When orthorhombic Cs2AgVS4 [Fddd] is calculated with r2SCAN+rVV10, the maximum phonon frequency is 479 1/cm, the ω_LO,max at Γ is 479 1/cm, the average phonon frequency is 177 1/cm, the Debye temperature from the mean phonon frequency is 340 K, the largest gap in the phonon spectrum is 109 1/cm and the energy of zero-point lattice vibrations is 33.0 meV per atom.
We ran r2SCAN+rVV10 on orthorhombic lanthanum yttrium sulfide [Pnma] (at 300 K) and found that its 3rd-order/2nd-order force ratio in percent for thermal displacements with classical statistics is 18, its percent 4-phonon contribution to τ⁻¹ of heat-carrying phonons is 20 and its tunnelling contribution as a percentage of thermal conductivity is 19.